formula	system	method	result
second transition state in the aqueous cleavage of the Si-O bond of SiH3-OH by acid hydrolysis with H3O⁺	3 further explicit waters, etchant at 1 mol/L, associative path; at this point: Si-O breaks and H transfer	ωB97M-V/SMD//B3LYP-D4	Wiberg bond index of the Si–O bond to the leaving group 0.16; IAO partial charge of the central Si 1.01 e; IAO atomic charge on the departing O atom -0.74 e
first transition state in the aqueous cleavage of the Si-O bond of SiF3-OAl(OH)3⁻ (a cluster model of a silicate of Al) by acid hydrolysis with H3O⁺	3 further explicit waters, etchant at 1 mol/L, associative path; at this point: Si-O forms and H transfer	ωB97M-V/SMD//B3LYP-D4	Wiberg bond index of the Si–O bond to the leaving group 0.79; IAO partial charge of the central Si 2.02 e; IAO atomic charge on the departing O atom -1.08 e; Wiberg index of the developing Si···O bond 0.41
second transition state in the aqueous cleavage of the Si-O bond of Si(OH)3-OC(O)CH3 (a cluster model of deposited SiO2) by OH⁻	3 further explicit waters, etchant at 1 mol/L, associative path; at this point: Si-O breaks	ωB97M-V/SMD//B3LYP-D4	Wiberg bond index of the Si–O bond to the leaving group 0.26; IAO partial charge of the central Si 1.88 e; IAO atomic charge on the departing O atom -0.67 e
the third transition state in the aqueous cleavage of the Si-O bond of SiF3-OSi(OH)3 (a cluster model of SiO2) by HF	2 further explicit waters, etchant at 1 mol/L, associative path; at this point: Si-O breaks and H transfer	ωB97M-V/SMD//B3LYP-D4	Wiberg bond index of the Si–O bond to the leaving group 0.10; IAO partial charge of the central Si 2.04 e; IAO atomic charge on the departing O atom -0.88 e
first transition state in the aqueous acid hydrolysis of the Si-O bond of Si(OH)2F-OSi(OH)3 (a cluster model of SiO2) with H3O⁺	2 further explicit waters, etchant at 1 mol/L, associative path; at this point: Si-O forms	ωB97M-V/SMD//B3LYP-D4	Wiberg bond index of the Si–O bond to the leaving group 0.70; IAO partial charge of the central Si 1.98 e; IAO atomic charge on the departing O atom -1.02 e; Wiberg index of the developing Si···O bond 0.22
the third transition state in the aqueous cleavage of the Si-O bond of SiF3-OTi(OH)3 (a cluster model of a silicate of Ti) by acid hydrolysis with H3O⁺	3 further explicit waters, etchant at 1 mol/L, associative path; at this point: Si-O breaks	ωB97M-V/SMD//B3LYP-D4	Wiberg bond index of the Si–O bond to the leaving group 0.17; IAO partial charge of the central Si 2.07 e; IAO atomic charge on the departing O atom -0.60 e
transition state 2 of the aqueous-phase Si(OH)2F-OSiH3 + HF reaction (Si–O scission, cluster model of SiO2)	4 further explicit waters, etchant at 1 mol/L, associative path; at this point: H transfer	ωB97M-V/SMD//B3LYP-D4	Wiberg bond index of the Si–O bond to the leaving group 0.44; IAO partial charge of the central Si 1.96 e; IAO atomic charge on the departing O atom -0.92 e
transition state in the aqueous cleavage of the Si-O bond of Si(C(CH3)3)(CH3)2-OSiH3 (a cluster model of a silylated oxide or low-k film) by water	3 further explicit waters, in pure water, direct path with no adduct; at this point: Si-O forms, Si-O breaks and 4 H transfers	ωB97M-V/SMD//B3LYP-D4	Wiberg bond index of the Si–O bond to the leaving group 0.10; IAO partial charge of the central Si 1.49 e; IAO atomic charge on the departing O atom -1.09 e; Wiberg index of the developing Si···O bond 0.49
second transition state in the aqueous cleavage of the Si-O bond of Si(OSiH3)2(OH)-OSiH3 (a cluster model of SiO2) by HF with HCl	3 further explicit waters, etchant at 1 mol/L, its parts already together, associative path; at this point: H transfer	ωB97M-V/SMD//B3LYP-D4	Wiberg bond index of the Si–O bond to the leaving group 0.53
the first intermediate in the aqueous cleavage of the Si-O bond of Si(CF3)(OH)2-OSiH3 (a cluster model of a low-k film or a silane's monolayer) by water	3 further explicit waters, in pure water, associative path; at this point: adduct	ωB97M-V/SMD//B3LYP-D4	Wiberg bond index of the Si–O bond to the leaving group 0.66; IAO partial charge of the central Si 1.75 e; IAO atomic charge on the departing O atom -1.03 e
second intermediate in the aqueous cleavage of the Si-O bond of Si(OSiH3)3-OH (a cluster model of SiO2) by water (helped by ethylenediamine)	3 further explicit waters, etchant at 1 mol/L, associative path; at this point: adduct	ωB97M-V/SMD//B3LYP-D4	Wiberg bond index of the Si–O bond to the leaving group 0.68; IAO partial charge of the central Si 1.84 e; IAO atomic charge on the departing O atom -0.87 e
third transition state in the aqueous cleavage of the Si-O bond of Si(OSiH3)(OH)F-OSiH3 (a cluster model of SiO2) by HF with H3PO4	3 further explicit waters, etchant at 1 mol/L, its parts already together, associative path; at this point: Si-O breaks	ωB97M-V/SMD//B3LYP-D4	Wiberg bond index of the Si–O bond to the leaving group 0.22; IAO partial charge of the central Si 2.01 e; IAO atomic charge on the departing O atom -0.86 e